## Sc3Ru2Ga (space group P4/mmm)
optPBE-vdW results
volume: 17.5 Å³ per atom

## CdLa3O (space group #221)
SCAN results
volume: 26.0 Å³ per atom

## Al2SSe2 (space group #109)
rev-vdW-DF2 results
volume: 27.0 Å³ per atom

## TiSi4C5 (space group #82), under biaxial strain of +3.6% in the (001) plane
r2SCAN results
volume: 11.3 Å³ per atom

## WVCSi (space group Pmm2)
r2SCAN results
volume: 12.5 Å³ per atom

## La2SeSHF (space group #156), 1/1 superlattice
r2SCAN results
volume: 19.8 Å³ per atom

## CSi4 (space group #44)
PBEsol results
volume: 15.4 Å³ per atom

## B5N2P2As (space group #119)
PBEsol results
volume: 9.5 Å³ per atom